Simulation summary

formula  space group  system  functional  density of states within about 0.2 eV of the Fermi level [states/eV per atom]
AgPd5  No. 65  -  rev-vdW-DF2  1.471
SnIn2Ti5(100) surface  No. 139  slab thickness = 10.3 Å  HISS  0.642